Computed values

We ran harmonic transition-state theory on rev-vdW-DF2 on acac(ads) + H2O(ads) → Hacac(ads) + OH(ads) on Ir(211) (Hacac: acetylacetone (enol), acac: acetylacetonate) (remark: this method missed its lab check on barriers) and found that its log10 of the forward rate constant in s⁻¹ (200 °C, per site at unit coverages) is 9.7, its log10 of the forward rate constant in s⁻¹ (300 °C, per site at unit coverages) is 10.0, its log10 of the forward rate constant in s⁻¹ (400 °C, per site at unit coverages) is 10.3 and its log10 of the backward rate constant in s⁻¹ (300 °C, per site at unit coverages) is 10.7.
When *BHBr → *BBr + *H over Mo(321) is calculated with harmonic transition-state theory on optB88-vdW//rev-vdW-DF2 (remark: the same calculation in rev-vdW-DF2 missed its lab check on barriers; the barrier may be too low, as DFT didn't follow the whole path), the log10 of the forward rate constant in s⁻¹ (200 °C) is 9.0, the log10 of the forward rate constant in s⁻¹ (300 °C) is 9.6, the log10 of the forward rate constant in s⁻¹ (400 °C) is 10.1 and the log10 of the backward rate constant in s⁻¹ (300 °C, per site at unit coverages) is 3.4.
We ran harmonic transition-state theory on r²SCAN+rVV10//rev-vdW-DF2 on CH3C(O)NCH* + O* → CH3C(O)NC* + OH* on Ru(0001) (remark: the same calculation in rev-vdW-DF2 missed its lab check on barriers) and found that its log10 of the forward rate constant in s⁻¹ (200 °C, per site at unit coverages) is -3.7, its log10 of the forward rate constant in s⁻¹ (300 °C, per site at unit coverages) is -0.6, its log10 of the forward rate constant in s⁻¹ (400 °C, per site at unit coverages) is 1.6 and its log10 of the backward rate constant in s⁻¹ (300 °C, per site at unit coverages) is 2.3.
When dissociation of adsorbed SiCl3F into adsorbed SiCl2F and an adsorbed Cl atom on Si-terminated IrSi(011) (axes b < a < c) is calculated with harmonic transition-state theory on rev-vdW-DF2 (remark: this method missed its lab check on barriers), the log10 of the forward rate constant in s⁻¹ (200 °C) is 4.6, the log10 of the forward rate constant in s⁻¹ (300 °C) is 6.0, the log10 of the forward rate constant in s⁻¹ (400 °C) is 6.9, the log10 of the backward rate constant in s⁻¹ (300 °C, per site at unit coverages) is -8.3 and the log10 of the reaction probability per collision from the gas (300 °C) is -6.8.